crystal; symmetry; functional; remark; result
Ga2K2As2O; C2/m; r²SCAN; -; "electron DOS effective mass 0.70 m_e; electron effective density of states (Nc) at room temperature 1.5e+19 cm⁻³; energy separation between the two lowest conduction bands 1.32 eV; hole mass 0.57 m_e; m*_DOS,h 2.7 m_e; effective density of states in the valence band at room temperature 1.1e+20 cm⁻³"
ULi2CsBr6; C2/c; r²SCAN+U; -; "mean Bader charge on cesium atoms 0.87 e; mean Bader charge on lithium atoms 0.90 e; mean Bader charge on uranium atoms 2.04 e; mean Bader charge on bromine atoms -0.79 e"
Cs2TlPb2F7; C2/m; r²SCAN; -; E_f -2.5 eV/atom
Ga2Cr; P4/mmm; r²SCAN; -; "average Bader volume of Cr 12.3 Å^3; average Bader volume of Ga 19.6 Å^3"
Bi3InPd4Sr2; P-4m2; r²SCAN+rVV10; -; "EFG tensor eigenvalue Vzz for Sr -1.11 ×10²¹ V/m²; EFG asymmetry parameter η at the Sr site 0.65; magnitude of the Sr quadrupole coupling constant 8.17 MHz; maximum strontium nuclear quadrupole resonance (NQR) frequency 1.31 MHz; EFG tensor eigenvalue Vzz for In -6.02 ×10²¹ V/m²; EFG asymmetry parameter η at the In site 0.00"
Co9ZrY2; R-3m; r²SCAN; -; "saturation magnetisation μ_0M_s 0.81 T; spin polarization of the density of states at the Fermi level -59 %"
C13H15N3O8; P-1; r²SCAN+rVV10; -; "m* of holes at 6° from the a-axis 4.6 m_e; mh* (16° from b*) 7.9 m_e; effective mass of holes at 16° to the ab-plane normal 38 m_e"
TcCuF7; C2/c; r²SCAN+U; -; calculated smallest direct gap 0.68 eV
MgB3O3(OH)5·5H2O; P-1; r²SCAN+rVV10; -; m* of holes at 3° from the a-axis 4.8 m_e
Ir2Rh2FeY2B4; Fmmm; r²SCAN; metallic, and in good metals electrons carry most of the heat; "B/G 1.80; compressional wave velocity 6.00 km s⁻¹; shear wave velocity 3.39 km s⁻¹; average elastic wave velocity vm 3.77 km s⁻¹; characteristic Debye temperature Θ 477 K; κL,min 1.3 W/(m·K)"
Ir6Rh5V; Immm; r²SCAN; -; "Fermi-level DOS including spin-orbit effects 0.96 per eV per atom; cohesive energy with SOC 5.95 eV/atom"
CuIrF6; C2/c; r²SCAN; -; saturation magnetisation μ_0M_s 0.24 T
TcLiKF6; P-31c; r²SCAN; -; cell volume per atom 15 Å³ per atom
BiS2H; Pnma; r²SCAN+rVV10 shifted to the HSE06 gap; -; "calculated optical absorption onset relative to Eg 0.33 eV; energy at which direct absorption first reaches 10 per micrometre 3.03 eV; direct-transition absorption coefficient α(589 nm) 0.00 per μm; ideal PCE at 0.5 μm absorber thickness (direct transitions only) 5.5 %"
La3AgAl3; C2/m; r²SCAN; -; "interband imaginary permittivity ε″ at 3 eV 10; interband imaginary permittivity ε″ at 5 eV 6.4"
SeF4; P212121; r²SCAN+rVV10; -; "electron DOS effective mass 5.7 m_e; electron effective density of states (Nc) at room temperature 3.4e+20 cm⁻³; energy separation between the two lowest conduction bands 0.00 eV; hole mass 2.2 m_e; m*_DOS,h 2.3 m_e; effective density of states in the valence band at room temperature 8.9e+19 cm⁻³"
Ca2GeP2; Cmc21; r²SCAN; elastically unstable; density 3.17 g/cc
Cd2CuTeO6; C2/m; r²SCAN; -; E_f -1.1 eV/atom
InMgAg2S4; I-4; r²SCAN; -; ρλ along the worst axis 33.0 ×10⁻¹⁶ Ω m²
GaNiBi2O6; R3; r²SCAN+U; -; net magnetization 0.0 Bohr magnetons per atom
yttrium fluoride (YF3); P63cm; r²SCAN; -; dNN(Y–F) 2.25 Å
CsC2N5; C2/c; r²SCAN; -; "mean Bader charge on cesium atoms 0.91 e; mean Bader charge on carbon atoms 1.05 e; mean Bader charge on nitrogen atoms -0.60 e"
Al3Rh2CoZr2Hf; Amm2; r²SCAN; -; "average Bader volume of Hf 13.9 Å^3; average Bader volume of Zr 13.9 Å^3; average Bader volume of Co 25.1 Å^3; average Bader volume of Rh 25.8 Å^3; average Bader volume of Al 10.0 Å^3"
Al3PdCa3Si2; P-62m; r²SCAN; -; "unscreened plasma frequency 3.37 eV; root-mean-square Fermi velocity 4.88 ×10⁵ m/s; ρ0λ product 24.1 ×10⁻¹⁶ Ω m²; plasma frequency along the direction where it is lowest 2.82 eV; maximum plasma frequency 3.61 eV; product of resistivity and electron mean free path along the most favourable axis 22.3 ×10⁻¹⁶ Ω m²"